Relaxed structures from a DFT study of these cases:
- H2 adsorbed on a full inhibitor layer of HCOOH (bound by HCOOH → CHO2* + ½ H2; 7.2 per nm²) on bare Mo(110)
- the reaction CHO2* + H2 → HCOOH + H* at a full inhibitor layer of HCOOH (bound by HCOOH → CHO2* + ½ H2; 7.2 per nm²) on bare Mo(110)

They can include metastable forms and reference structures, such as a clean host or a free molecule. Learned potentials proposed many of the starting structures, and made any amorphous part.

A slab (C11H13Mo88O22), relaxed in r2SCAN+rVV10 with the first 44 atoms held:
134
Lattice="12.9631 0 0 -6.1003 11.8623 0 0 0 25" pbc="T T F"
Mo 6.482 0 6
Mo 9.15 0.539 6
Mo 11.819 1.078 6
Mo 1.525 1.618 6
Mo 4.194 2.157 6
Mo 6.863 2.696 6
Mo 9.532 3.235 6
Mo -0.762 3.774 6
Mo 1.906 4.314 6
Mo 4.575 4.853 6
Mo 7.244 5.392 6
Mo -3.05 5.931 6
Mo -0.381 6.47 6
Mo 2.288 7.01 6
Mo 4.957 7.549 6
Mo 7.625 8.088 6
Mo -2.669 8.627 6
Mo 0 9.166 6
Mo 2.669 9.706 6
Mo 5.338 10.245 6
Mo -4.957 10.784 6
Mo -2.288 11.323 6
Mo 0 0 8.223
Mo 2.669 0.539 8.223
Mo 5.338 1.078 8.223
Mo 8.007 1.618 8.223
Mo 10.676 2.157 8.223
Mo 0.381 2.696 8.223
Mo 3.05 3.235 8.223
Mo 5.719 3.774 8.223
Mo 8.388 4.314 8.223
Mo -1.906 4.853 8.223
Mo 0.763 5.392 8.223
Mo 3.431 5.931 8.223
Mo 6.1 6.47 8.223
Mo 8.769 7.01 8.223
Mo -1.525 7.549 8.223
Mo 1.144 8.088 8.223
Mo 3.813 8.627 8.223
Mo 6.482 9.166 8.223
Mo -3.813 9.706 8.223
Mo -1.144 10.245 8.223
Mo 1.525 10.784 8.223
Mo 4.194 11.323 8.223
Mo 11.818 1.079 10.431
Mo 4.197 2.153 10.446
Mo 6.854 2.693 10.446
Mo 9.537 3.228 10.448
Mo 1.907 4.311 10.445
Mo 4.575 4.86 10.443
Mo 7.25 5.383 10.444
Mo 9.908 5.928 10.448
Mo -0.376 6.473 10.447
Mo 2.282 7.018 10.445
Mo 4.957 7.541 10.443
Mo 7.625 8.09 10.445
Mo -0.005 9.172 10.449
Mo 2.678 9.709 10.446
Mo 5.334 10.249 10.446
Mo -2.287 11.321 10.43
Mo 9.147 0.546 10.452
Mo 1.527 1.616 10.464
Mo -0.765 3.778 10.451
Mo -2.665 8.623 10.452
Mo -4.959 10.785 10.464
Mo 0.385 11.855 10.451
Mo -0.004 0.005 12.647
Mo 2.674 0.532 12.643
Mo 5.273 1.074 12.624
Mo 8.046 1.609 12.632
Mo 0.396 2.704 12.621
Mo 3.03 3.274 12.616
Mo 5.727 3.752 12.631
Mo 8.352 4.289 12.621
Mo -1.868 4.851 12.63
Mo 0.751 5.436 12.63
Mo 3.448 5.933 12.622
Mo 6.084 6.468 12.621
Mo 8.78 6.964 12.63
Mo -1.562 7.55 12.631
Mo 1.179 8.111 12.623
Mo 3.804 8.649 12.631
Mo 6.502 9.128 12.615
Mo -3.828 9.695 12.621
Mo -1.146 10.248 12.649
Mo 1.485 10.792 12.634
Mo 4.258 11.328 12.626
Mo 10.678 2.154 12.65
O 0.239 0.08 14.729
O 2.44 0.452 14.724
O 5.25 1.296 14.716
O 8.021 1.369 14.72
O 10.793 2.411 14.718
O 0.621 2.917 14.707
O 2.817 3.29 14.713
O 5.595 3.501 14.711
O 8.336 4.481 14.717
O -1.86 4.623 14.721
O 0.88 5.708 14.71
O 3.664 6.045 14.712
O 5.87 6.354 14.712
O 8.652 6.689 14.711
O -1.569 7.782 14.722
O 1.195 7.917 14.72
O 3.934 8.899 14.71
O 6.712 9.108 14.712
O -4.055 9.479 14.708
O -1.265 9.996 14.716
O 1.509 11.036 14.721
O 4.279 11.105 14.719
C 1.341 0.265 15.308
C 7.814 0.271 15.301
C 5.389 2.405 15.293
C 1.709 3.173 15.29
C 10.975 3.511 15.298
C 8.465 5.591 15.295
C 4.767 6.2 15.294
C 1.067 6.807 15.295
C -1.443 8.896 15.298
C 7.821 9.222 15.29
C 4.135 9.995 15.294
H 1.344 0.263 16.405
H 7.812 0.274 16.397
H 5.334 2.417 16.388
H 1.685 3.289 16.38
H 11.017 3.501 16.394
H 8.416 5.601 16.391
H 4.766 6.202 16.391
H 1.115 6.793 16.39
H -1.483 8.907 16.393
H 7.844 9.102 16.38
H 4.183 9.983 16.389
H 8.213 2.911 16.815
H 8.22 2.911 17.562

A slab (C11H13Mo88O22), relaxed in r2SCAN+rVV10 with the first 44 atoms held:
134
Lattice="12.9631 0 0 -6.1003 11.8623 0 0 0 25" pbc="T T F"
Mo 6.482 0 6
Mo 9.15 0.539 6
Mo 11.819 1.078 6
Mo 1.525 1.618 6
Mo 4.194 2.157 6
Mo 6.863 2.696 6
Mo 9.532 3.235 6
Mo -0.762 3.774 6
Mo 1.906 4.314 6
Mo 4.575 4.853 6
Mo 7.244 5.392 6
Mo -3.05 5.931 6
Mo -0.381 6.47 6
Mo 2.288 7.01 6
Mo 4.957 7.549 6
Mo 7.625 8.088 6
Mo -2.669 8.627 6
Mo 0 9.166 6
Mo 2.669 9.706 6
Mo 5.338 10.245 6
Mo -4.957 10.784 6
Mo -2.288 11.323 6
Mo 0 0 8.223
Mo 2.669 0.539 8.223
Mo 5.338 1.078 8.223
Mo 8.007 1.618 8.223
Mo 10.676 2.157 8.223
Mo 0.381 2.696 8.223
Mo 3.05 3.235 8.223
Mo 5.719 3.774 8.223
Mo 8.388 4.314 8.223
Mo -1.906 4.853 8.223
Mo 0.763 5.392 8.223
Mo 3.431 5.931 8.223
Mo 6.1 6.47 8.223
Mo 8.769 7.01 8.223
Mo -1.525 7.549 8.223
Mo 1.144 8.088 8.223
Mo 3.813 8.627 8.223
Mo 6.482 9.166 8.223
Mo -3.813 9.706 8.223
Mo -1.144 10.245 8.223
Mo 1.525 10.784 8.223
Mo 4.194 11.323 8.223
Mo 11.819 1.08 10.429
Mo 4.197 2.153 10.446
Mo 6.854 2.693 10.447
Mo 9.536 3.229 10.45
Mo 1.907 4.311 10.444
Mo 4.575 4.86 10.443
Mo 7.249 5.384 10.445
Mo 9.907 5.928 10.447
Mo -0.375 6.474 10.447
Mo 2.282 7.018 10.445
Mo 4.958 7.542 10.444
Mo 7.625 8.091 10.445
Mo -0.005 9.173 10.45
Mo 2.678 9.708 10.448
Mo 5.334 10.248 10.447
Mo -2.287 11.321 10.429
Mo 9.147 0.546 10.451
Mo 1.527 1.617 10.463
Mo -0.766 3.778 10.452
Mo -2.665 8.623 10.45
Mo -4.96 10.785 10.462
Mo 0.385 11.856 10.451
Mo 12.957 0.005 12.642
Mo 2.673 0.533 12.643
Mo 5.271 1.071 12.622
Mo 8.046 1.611 12.636
Mo 10.675 2.154 12.65
Mo 0.394 2.706 12.62
Mo 3.026 3.274 12.615
Mo 5.728 3.751 12.631
Mo 8.351 4.29 12.627
Mo -1.869 4.853 12.631
Mo 0.751 5.436 12.63
Mo 3.449 5.935 12.617
Mo 6.083 6.468 12.622
Mo 8.78 6.966 12.629
Mo -1.562 7.547 12.628
Mo 1.184 8.113 12.626
Mo 3.806 8.65 12.635
Mo 6.506 9.126 12.62
Mo -3.824 9.696 12.617
Mo -1.144 10.247 12.648
Mo 1.486 10.791 12.637
Mo 4.26 11.33 12.623
O 0.231 0.082 14.723
O 2.432 0.458 14.725
O 5.247 1.291 14.716
O 8.018 1.37 14.723
O 10.789 2.408 14.717
O 0.618 2.917 14.707
O 2.813 3.291 14.712
O 5.591 3.496 14.711
O 8.333 4.49 14.723
O -1.866 4.621 14.722
O 0.877 5.707 14.71
O 3.658 6.034 14.706
O 5.864 6.343 14.715
O 8.652 6.698 14.71
O -1.564 7.777 14.72
O 1.201 7.914 14.723
O 3.942 8.906 14.717
O 6.729 9.105 14.724
O -4.04 9.488 14.7
O -1.256 9.99 14.716
O 1.508 11.036 14.723
O 4.275 11.113 14.714
C 1.331 0.27 15.305
C 7.813 0.272 15.302
C 5.387 2.399 15.293
C 1.705 3.174 15.29
C 10.967 3.508 15.298
C 8.462 5.601 15.297
C 4.761 6.168 15.293
C 1.068 6.803 15.296
C -1.434 8.89 15.296
C 7.842 9.231 15.292
C 4.131 10.007 15.295
H 1.33 0.27 16.403
H 7.811 0.272 16.399
H 5.331 2.411 16.388
H 1.682 3.289 16.38
H 11.002 3.498 16.394
H 8.412 5.618 16.392
H 4.761 6.129 16.387
H 1.117 6.788 16.392
H -1.472 8.899 16.392
H 7.876 9.122 16.382
H 4.168 10.003 16.391
H 5.826 8.207 17.129
H 5.839 8.2 17.874

A slab (C10H11Mo88O20), relaxed in r2SCAN+rVV10 with the first 44 atoms held:
129
Lattice="12.9631 0 0 -6.1003 11.8623 0 0 0 25" pbc="T T F"
Mo 6.482 0 6
Mo 9.15 0.539 6
Mo 11.819 1.078 6
Mo 1.525 1.618 6
Mo 4.194 2.157 6
Mo 6.863 2.696 6
Mo 9.532 3.235 6
Mo -0.762 3.774 6
Mo 1.906 4.314 6
Mo 4.575 4.853 6
Mo 7.244 5.392 6
Mo -3.05 5.931 6
Mo -0.381 6.47 6
Mo 2.288 7.01 6
Mo 4.957 7.549 6
Mo 7.625 8.088 6
Mo -2.669 8.627 6
Mo 0 9.166 6
Mo 2.669 9.706 6
Mo 5.338 10.245 6
Mo -4.957 10.784 6
Mo -2.288 11.323 6
Mo 0 0 8.223
Mo 2.669 0.539 8.223
Mo 5.338 1.078 8.223
Mo 8.007 1.618 8.223
Mo 10.676 2.157 8.223
Mo 0.381 2.696 8.223
Mo 3.05 3.235 8.223
Mo 5.719 3.774 8.223
Mo 8.388 4.314 8.223
Mo -1.906 4.853 8.223
Mo 0.763 5.392 8.223
Mo 3.431 5.931 8.223
Mo 6.1 6.47 8.223
Mo 8.769 7.01 8.223
Mo -1.525 7.549 8.223
Mo 1.144 8.088 8.223
Mo 3.813 8.627 8.223
Mo 6.482 9.166 8.223
Mo -3.813 9.706 8.223
Mo -1.144 10.245 8.223
Mo 1.525 10.784 8.223
Mo 4.194 11.323 8.223
Mo 11.819 1.077 10.433
Mo 4.197 2.134 10.436
Mo 6.872 2.722 10.423
Mo 7.264 5.407 10.437
Mo -0.374 6.463 10.446
Mo 2.283 7.012 10.447
Mo 4.955 7.545 10.444
Mo 7.621 8.095 10.446
Mo 2.669 9.707 10.448
Mo 5.327 10.252 10.449
Mo -2.299 11.308 10.441
Mo 6.478 0.001 10.464
Mo 9.14 0.553 10.453
Mo 1.525 1.612 10.482
Mo 9.542 3.228 10.452
Mo -0.766 3.774 10.456
Mo 1.913 4.297 10.454
Mo 4.581 4.854 10.45
Mo 9.907 5.929 10.451
Mo -2.665 8.618 10.461
Mo -0.012 9.164 10.452
Mo -4.96 10.783 10.475
Mo 5.333 1.116 12.52
Mo 5.698 3.755 12.526
Mo 10.665 2.145 12.65
Mo 0.4 2.694 12.629
Mo 8.343 4.287 12.618
Mo -1.873 4.841 12.641
Mo 0.763 5.418 12.627
Mo 3.445 5.941 12.621
Mo 6.093 6.471 12.621
Mo 8.771 6.959 12.648
Mo -1.56 7.526 12.628
Mo 1.16 8.107 12.624
Mo 3.796 8.651 12.635
Mo 6.486 9.122 12.629
Mo -3.848 9.669 12.627
Mo 1.485 10.788 12.623
Mo 4.238 11.341 12.632
Mo 6.846 11.856 12.646
Mo 2.667 0.546 12.694
Mo 7.991 1.637 12.66
Mo 3.075 3.266 12.658
Mo -1.145 10.21 12.694
H -1.779 11.849 13.592
O 0.157 0.07 14.731
O 7.747 1.358 14.729
O 10.757 2.384 14.726
O 0.643 2.913 14.717
O 2.837 3.317 14.74
O 8.272 4.455 14.726
O -1.887 4.596 14.726
O 0.875 5.691 14.709
O 3.633 6.075 14.719
O 5.854 6.23 14.719
O 8.638 6.657 14.722
O -1.596 7.672 14.723
O 1.174 7.902 14.72
O 3.915 8.905 14.715
O 6.698 9.083 14.729
O -4.069 9.465 14.72
O 1.464 10.995 14.725
O 4.23 11.115 14.723
O 2.35 0.474 14.788
O -1.241 9.875 14.775
C 7.642 0.243 15.308
C 1.238 0.273 15.339
C 1.723 3.187 15.307
C 10.938 3.485 15.305
C 8.426 5.561 15.304
C 4.739 6.174 15.302
C 1.054 6.79 15.294
C -1.45 8.768 15.327
C 7.809 9.207 15.304
C 4.095 10.005 15.298
H 7.605 0.248 16.404
H 1.209 0.276 16.437
H 1.69 3.308 16.396
H 10.97 3.479 16.401
H 8.374 5.574 16.399
H 4.738 6.201 16.399
H 1.103 6.777 16.389
H -1.503 8.752 16.422
H 7.834 9.093 16.394
H 4.131 9.995 16.394

A slab (C10H11Mo88O20), relaxed in r2SCAN+rVV10 with the first 44 atoms held:
129
Lattice="12.9631 0 0 -6.1003 11.8623 0 0 0 25" pbc="T T F"
Mo 6.482 0 6
Mo 9.15 0.539 6
Mo 11.819 1.078 6
Mo 1.525 1.618 6
Mo 4.194 2.157 6
Mo 6.863 2.696 6
Mo 9.532 3.235 6
Mo -0.762 3.774 6
Mo 1.906 4.314 6
Mo 4.575 4.853 6
Mo 7.244 5.392 6
Mo -3.05 5.931 6
Mo -0.381 6.47 6
Mo 2.288 7.01 6
Mo 4.957 7.549 6
Mo 7.625 8.088 6
Mo -2.669 8.627 6
Mo 0 9.166 6
Mo 2.669 9.706 6
Mo 5.338 10.245 6
Mo -4.957 10.784 6
Mo -2.288 11.323 6
Mo 0 0 8.223
Mo 2.669 0.539 8.223
Mo 5.338 1.078 8.223
Mo 8.007 1.618 8.223
Mo 10.676 2.157 8.223
Mo 0.381 2.696 8.223
Mo 3.05 3.235 8.223
Mo 5.719 3.774 8.223
Mo 8.388 4.314 8.223
Mo -1.906 4.853 8.223
Mo 0.763 5.392 8.223
Mo 3.431 5.931 8.223
Mo 6.1 6.47 8.223
Mo 8.769 7.01 8.223
Mo -1.525 7.549 8.223
Mo 1.144 8.088 8.223
Mo 3.813 8.627 8.223
Mo 6.482 9.166 8.223
Mo -3.813 9.706 8.223
Mo -1.144 10.245 8.223
Mo 1.525 10.784 8.223
Mo 4.194 11.323 8.223
Mo 11.83 1.093 10.441
Mo 4.205 2.15 10.448
Mo 6.862 2.694 10.448
Mo 1.91 4.306 10.446
Mo 4.576 4.856 10.444
Mo 7.248 5.389 10.447
Mo 9.906 5.938 10.446
Mo 2.268 6.995 10.438
Mo 2.66 9.679 10.424
Mo 5.335 10.268 10.437
Mo -2.287 11.324 10.433
Mo 9.154 0.538 10.464
Mo 1.528 1.618 10.475
Mo 9.544 3.238 10.452
Mo -0.766 3.784 10.461
Mo -0.375 6.472 10.45
Mo 4.951 7.548 10.451
Mo 7.618 8.105 10.454
Mo -2.665 8.628 10.456
Mo -0.01 9.173 10.452
Mo -4.957 10.79 10.482
Mo 0.392 11.848 10.453
Mo 3.834 8.647 12.527
Mo 4.198 11.286 12.52
Mo 2.685 0.545 12.646
Mo 5.294 1.06 12.632
Mo 8.045 1.614 12.623
Mo 0.416 2.732 12.627
Mo 3.046 3.28 12.629
Mo 5.735 3.75 12.635
Mo 8.372 4.294 12.624
Mo -1.87 4.876 12.629
Mo 0.761 5.442 12.648
Mo 3.439 5.931 12.621
Mo 6.088 6.46 12.621
Mo 8.769 6.983 12.625
Mo -1.558 7.56 12.64
Mo 1.188 8.115 12.618
Mo -3.831 9.707 12.629
Mo -1.134 10.256 12.65
Mo 10.677 2.191 12.695
Mo 6.457 9.136 12.658
Mo 1.54 10.764 12.66
Mo 6.864 11.856 12.694
H 11.311 0.552 13.592
O 2.512 0.469 14.731
O 5.301 1.285 14.723
O 8.066 1.408 14.725
O 0.637 2.937 14.719
O 2.834 3.319 14.729
O 5.617 3.495 14.715
O 8.36 4.501 14.72
O -1.834 4.729 14.724
O 0.894 5.745 14.723
O 3.679 6.172 14.719
O 5.9 6.325 14.72
O 8.658 6.712 14.706
O -1.544 7.804 14.725
O 1.26 7.947 14.726
O 6.695 9.084 14.74
O -4.074 9.489 14.718
O -1.227 10.016 14.726
O 1.786 11.045 14.729
O 0.319 0.065 14.788
O 10.771 2.526 14.776
C 1.43 0.266 15.339
C 7.991 0.297 15.308
C 5.436 2.395 15.298
C 1.723 3.194 15.303
C 10.981 3.633 15.327
C 8.481 5.613 15.293
C 4.794 6.226 15.303
C 1.107 6.84 15.305
C -1.408 8.915 15.305
C 7.809 9.213 15.307
H 1.46 0.262 16.436
H 8.028 0.292 16.404
H 5.398 2.404 16.394
H 1.698 3.307 16.394
H 11.034 3.649 16.423
H 8.435 5.628 16.388
H 4.794 6.198 16.399
H 1.159 6.828 16.4
H -1.443 8.92 16.401
H 7.842 9.092 16.396
